When CH<sub>3</sub>NHCCH adsorbed on the Al/Co termination of CoAl(110) is calculated with optB88-vdW//rev-vdW-DF2 (remark: the same calculation in rev-vdW-DF2 missed its lab check on binding energies), the G<sub>ads</sub> (harmonic), 10 Pa, 200 °C is -1.79 eV, the G<sub>ads</sub> (harmonic), 10 Pa, 300 °C is -1.51 eV and the G<sub>ads</sub> (harmonic), 10 Pa, 400 °C is -1.24 eV.
We ran RPBE//rev-vdW-DF2 on MoO<sub>2</sub>Cl(ads) on Si-terminated MoSi<sub>2</sub>(112), tetragonal phase (remark: the same calculation in rev-vdW-DF2 missed its lab check on binding energies; the surface itself rearranges) and found that its G<sub>ads</sub> (harmonic), 10 Pa, 200 °C is -2.05 eV, its G<sub>ads</sub> (harmonic), 10 Pa, 300 °C is -1.75 eV and its G<sub>ads</sub> (harmonic), 10 Pa, 400 °C is -1.46 eV.
When MoOI<sub>3</sub> on Si-terminated Mo<sub>3</sub>Si(110) is calculated with optB88-vdW//rev-vdW-DF2 (remark: the same calculation in rev-vdW-DF2 missed its lab check on binding energies), the G<sub>ads</sub> (harmonic), 10 Pa, 200 °C is -2.53 eV, the G<sub>ads</sub> (harmonic), 10 Pa, 300 °C is -2.22 eV and the G<sub>ads</sub> (harmonic), 10 Pa, 400 °C is -1.90 eV.
When MoOF<sub>3</sub> adsorbed on the Mo (111) facet is calculated with RPBE//rev-vdW-DF2 (remark: the same calculation in rev-vdW-DF2 missed its lab check on binding energies; some starts fell apart, so it may be short-lived), the G<sub>ads</sub> (harmonic), 10 Pa, 200 °C is -2.56 eV, the G<sub>ads</sub> (harmonic), 10 Pa, 300 °C is -2.25 eV and the G<sub>ads</sub> (harmonic), 10 Pa, 400 °C is -1.94 eV.
We ran optB88-vdW//rev-vdW-DF2 on C2H4 adsorbed on Ru(10-11) (remark: the same calculation in rev-vdW-DF2 missed its lab check on binding energies) and found that its G<sub>ads</sub> (harmonic), 10 Pa, 200 °C is -0.32 eV, its G<sub>ads</sub> (harmonic), 10 Pa, 300 °C is -0.06 eV and its G<sub>ads</sub> (harmonic), 10 Pa, 400 °C is 0.19 eV.
When Si<sub>2</sub>Cl<sub>6</sub> on Si-terminated C54-TiSi<sub>2</sub>(111) is calculated with r2SCAN+rVV10//rev-vdW-DF2 (remark: the same calculation in rev-vdW-DF2 missed its lab check on binding energies), the G<sub>ads</sub> (harmonic), 10 Pa, 200 °C is 0.81 eV, the G<sub>ads</sub> (harmonic), 10 Pa, 300 °C is 1.07 eV and the G<sub>ads</sub> (harmonic), 10 Pa, 400 °C is 1.33 eV.
When HCHO adsorbed on the Ir (211) facet is calculated with optB88-vdW//rev-vdW-DF2 (remark: the same calculation in rev-vdW-DF2 missed its lab check on binding energies), the G<sub>ads</sub> (harmonic), 10 Pa, 200 °C is -0.48 eV, the G<sub>ads</sub> (harmonic), 10 Pa, 300 °C is -0.22 eV and the G<sub>ads</sub> (harmonic), 10 Pa, 400 °C is 0.03 eV.
When SiI2 adsorbed on Co/Si-terminated CoSi2(110) is calculated with r2SCAN+rVV10//rev-vdW-DF2 (remark: the same calculation in rev-vdW-DF2 missed its lab check on binding energies; an adsorbate has partly split), the G<sub>ads</sub> (harmonic), 10 Pa, 200 °C is -1.64 eV, the G<sub>ads</sub> (harmonic), 10 Pa, 300 °C is -1.38 eV and the G<sub>ads</sub> (harmonic), 10 Pa, 400 °C is -1.11 eV.
When CH3CH(CH3)NCHCH3 adsorbed on Al/Ni-terminated NiAl(110) is calculated with optB88-vdW//rev-vdW-DF2 (remark: the same calculation in rev-vdW-DF2 missed its lab check on binding energies), the G<sub>ads</sub> (harmonic), 10 Pa, 200 °C is 0.24 eV, the G<sub>ads</sub> (harmonic), 10 Pa, 300 °C is 0.51 eV and the G<sub>ads</sub> (harmonic), 10 Pa, 400 °C is 0.77 eV.
When SiCl4 adsorbed on Si-terminated NiSi2(111) is calculated with r2SCAN+rVV10//rev-vdW-DF2 (remark: the same calculation in rev-vdW-DF2 missed its lab check on binding energies), the G<sub>ads</sub> (harmonic), 10 Pa, 200 °C is 0.75 eV, the G<sub>ads</sub> (harmonic), 10 Pa, 300 °C is 0.98 eV and the G<sub>ads</sub> (harmonic), 10 Pa, 400 °C is 1.21 eV.
We ran optB88-vdW//rev-vdW-DF2 on HCl adsorbed on the Al/Sc termination of Al<sub>3</sub>Sc(111) (remark: the same calculation in rev-vdW-DF2 missed its lab check on binding energies; some starts fell apart, so it may be short-lived) and found that its G<sub>ads</sub> (harmonic), 10 Pa, 200 °C is 0.54 eV, its G<sub>ads</sub> (harmonic), 10 Pa, 300 °C is 0.72 eV and its G<sub>ads</sub> (harmonic), 10 Pa, 400 °C is 0.90 eV.
We ran optB88-vdW//rev-vdW-DF2 on CH<sub>3</sub>CH<sub>2</sub>CH<sub>3</sub> adsorbed on the Al/Ir termination of IrAl(110) (remark: the same calculation in rev-vdW-DF2 missed its lab check on binding energies) and found that its G<sub>ads</sub> (harmonic), 10 Pa, 200 °C is 0.66 eV, its G<sub>ads</sub> (harmonic), 10 Pa, 300 °C is 0.88 eV and its G<sub>ads</sub> (harmonic), 10 Pa, 400 °C is 1.10 eV.
When CpH on the Co/Si-terminated CoSi(100) surface is calculated with r2SCAN+rVV10//rev-vdW-DF2 (remark: the same calculation in rev-vdW-DF2 missed its lab check on binding energies; the slab's lower magnetic state isn't used), the G<sub>ads</sub> (harmonic), 10 Pa, 200 °C is -0.33 eV, the G<sub>ads</sub> (harmonic), 10 Pa, 300 °C is -0.04 eV and the G<sub>ads</sub> (harmonic), 10 Pa, 400 °C is 0.24 eV.
We ran r2SCAN+rVV10//rev-vdW-DF2 on CH2CCH2 adsorbed on Si-terminated IrSi(011) (axes b < a < c) (remark: the same calculation in rev-vdW-DF2 missed its lab check on binding energies) and found that its G<sub>ads</sub> (harmonic), 10 Pa, 200 °C is -0.92 eV, its G<sub>ads</sub> (harmonic), 10 Pa, 300 °C is -0.64 eV and its G<sub>ads</sub> (harmonic), 10 Pa, 400 °C is -0.36 eV.
When N<sub>2</sub>H<sub>4</sub> adsorbed on the Hf/N termination of HfN(100) is calculated with rev-vdW-DF2 (remark: this method missed its lab check on binding energies; the program warned about an electronic state), the G<sub>ads</sub> (harmonic), 10 Pa, 200 °C is -0.15 eV, the G<sub>ads</sub> (harmonic), 10 Pa, 300 °C is 0.10 eV and the G<sub>ads</sub> (harmonic), 10 Pa, 400 °C is 0.36 eV.
We ran r2SCAN+rVV10//rev-vdW-DF2 on cyclic surface species [CH(SiI<sub>3</sub>)CHCHCHCH] on the Si termination of NbSi<sub>2</sub>(10-12) (remark: the same calculation in rev-vdW-DF2 missed its lab check on binding energies) and found that its G<sub>ads</sub> (harmonic), 10 Pa, 200 °C is -0.12 eV, its G<sub>ads</sub> (harmonic), 10 Pa, 300 °C is 0.21 eV and its G<sub>ads</sub> (harmonic), 10 Pa, 400 °C is 0.54 eV.